{"compound": "Sn2RbPCl6", "space_group": "P4/mmm, No. 123", "method": "WC", "theoretical band gap [eV]": 0.00}